Calculations on Pd3Ge (Pm-3m) (on the lattice of Pd3Sn) with HSE06 yield a lowest optical phonon at the zone centre (negative if imaginary) of -70.70 cm⁻¹.
Calculations on YNaSTe (R3m, No. 160) with HSE06 yield a lowest optical phonon at the zone centre (negative if imaginary) of 80.57 cm⁻¹.
Calculations on PbNi₂Sn₂O₇ (I4/mmm, No. 139) with r2SCAN (remark: not the ground state) yield a lowest optical phonon at the zone centre (negative if imaginary) of -70.44 cm⁻¹.
Calculations on WO₃ (P-42₁m, No. 113) (biaxial ε_∥ = -1.5%, (100) plane) with r2SCAN yield a lowest optical phonon at the zone centre (negative if imaginary) of 59.70 cm⁻¹.